N12 gives tetragonal ZnHfZr in I4mm a mean density of states in a window of roughly ±0.2 eV centred on EF of 0.886 states/eV per atom, an average vF of 3.384 10⁵ m/s, a GH of 45.33 GPa, a Hill Young's modulus EH of 119.3 GPa, an elastic stiffness c11 of 168.4 GPa and an elastic stiffness c12 of 57.94 GPa.

rSCAN predicts that tetragonal MgSrSi3 in I-4m2 has a mean density of states in a window of roughly ±0.2 eV centred on EF of 0.285 states/eV per atom.

HSE06 gives MgCu4Sn-type Ni4LaMg a mean density of states in a window of roughly ±0.2 eV centred on EF of 0.466 states/eV per atom.

LDA gives cubic GaAuLaMg in F-43m (remark: doubtful) a mean density of states in a window of roughly ±0.2 eV centred on EF of 0.461 states/eV per atom.

AM05 gives CaSn2 in Fd-3m (remark: doubtful) a mean density of states in a window of roughly ±0.2 eV centred on EF of 0.242 states/eV per atom.

HISS gives tetragonal Ga5ZnY in P4/mmm a mean density of states in a window of roughly ±0.2 eV centred on EF of 0.248 states/eV per atom.

r²SCAN+SOC gives hexagonal Zr2S in P6_3/mmc (under uniaxial strain of -1.5% in the [0001] direction) a mean density of states in a window of roughly ±0.2 eV centred on EF of 0.362 states/eV per atom, an elastic strain energy of 3.106 meV per atom and a uniaxial stress (+ tensile, − compressive) of -3.378 GPa.

r²SCAN+rVV10 predicts that trigonal ZrGeS3Te in P3m1 (cell parameters taken from ZrSnS3Te) has a mean density of states in a window of roughly ±0.2 eV centred on EF of 0.160 states/eV per atom.

HSE06 predicts that ScZrSi2P2 in P4mm (on the lattice of ScZrSi2As2) (remark: doubtful) has a mean density of states in a window of roughly ±0.2 eV centred on EF of 0.365 states/eV per atom.

HSE06 gives tetragonal AuPt5 in P4/mmm (under biaxial strain of +2.4% in the (001) plane, other dimensions fixed) a mean density of states in a window of roughly ±0.2 eV centred on EF of 1.054 states/eV per atom, an elastic strain energy of 26.44 meV per atom and an average in-plane normal stress (+ tensile, − compressive) of 10.15 GPa.

HSE03+SOC gives orthorhombic Pt3CuMo4 in Amm2 a mean density of states in a window of roughly ±0.2 eV centred on EF of 0.489 states/eV per atom.

PBEsol gives monoclinic CuRhTi in C2/c (biaxially strained by +1.5% in the (010) plane) a mean density of states in a window of roughly ±0.2 eV centred on EF of 0.512 states/eV per atom, an elastic strain energy of 6.611 meV per atom and an average in-plane normal stress (+ tensile, − compressive) of 5.029 GPa.

TASK predicts that tetragonal TiHf2Li in P4/mmm has a mean density of states in a window of roughly ±0.2 eV centred on EF of 0.738 states/eV per atom and an average vF of 2.816 10⁵ m/s.

WC gives tetragonal Ga2Mg4BaSi in P4/mmm a mean density of states in a window of roughly ±0.2 eV centred on EF of 0.344 states/eV per atom.

LDA gives hexagonal WHfSe2Te2 in P-6m2 (cell parameters taken from VWSe2Te2) a mean density of states in a window of roughly ±0.2 eV centred on EF of 0.669 states/eV per atom.

PBEsol predicts that NiAs-type scandium monotelluride has a mean density of states in a window of roughly ±0.2 eV centred on EF of 0.797 states/eV per atom.

HSE06 predicts that trigonal ZnPd2Mg6 in P-3m1 has a mean density of states in a window of roughly ±0.2 eV centred on EF of 0.255 states/eV per atom.

r2SCAN gives tetragonal GaMnGe in P4/nmm (biaxially strained by -2.4% in the (100) plane) a mean density of states in a window of roughly ±0.2 eV centred on EF of 0.494 states/eV per atom, a spin polarization near the Fermi level of -17.25 %, a maximum local spin moment of 3.112 Bohr magnetons, an elastic strain energy of 8.984 meV per atom and an average in-plane normal stress (+ tensile, − compressive) of -4.170 GPa. Measurements on unstrained GaMnGe (Cu2Sb type, P4/nmm) find an ordered moment of 1.66 μB (for Mn, M(I) site).

r²SCAN+SOC gives monoclinic AuAgPd2 in P2/m a mean density of states in a window of roughly ±0.2 eV centred on EF of 0.537 states/eV per atom.

SCAN gives tetragonal Zn2La3Ge in P4/mmm a mean density of states in a window of roughly ±0.2 eV centred on EF of 0.960 states/eV per atom.

WC predicts that tetragonal NiTa in P4/mmm (cell parameters taken from TaPt) has a mean density of states in a window of roughly ±0.2 eV centred on EF of 1.007 states/eV per atom, an average vF of 3.889 10⁵ m/s and a maximum local spin moment of 0.000 Bohr magnetons.

SCAN+rVV10 predicts that SrRh3Ga2 in P6/mmm (remark: doubtful) has a mean density of states in a window of roughly ±0.2 eV centred on EF of 0.514 states/eV per atom.

HISS+SOC gives orthorhombic Al3RhPtRu in Amm2 a mean density of states in a window of roughly ±0.2 eV centred on EF of 0.230 states/eV per atom.

LDA gives tetragonal Al2RhPt in I-4m2 (cell parameters taken from PtNiAl2) a mean density of states in a window of roughly ±0.2 eV centred on EF of 0.424 states/eV per atom and an average vF of 5.807 10⁵ m/s.